DFT results

magnesium monoxide (MgO) (No. 225), Cr substitutional on Mg (Cr_Mg), net magnetization 3 μB (q = +1), 4 μB (q = 0); HISS; ΔQ (+1/0): 1.63 amu^½ Å; maximum ionic displacement between the +1 and 0 charge states: 0.23 angstrom
rutile tin(IV) oxide (No. 136), Ir substitutional on Sn (Ir_Sn), net magnetization 2 μB (q = +1), 1 μB (q = 0); r2SCAN; ΔQ (+1/0): 1.12 amu^½ Å; maximum ionic displacement between the +1 and 0 charge states: 0.04 angstrom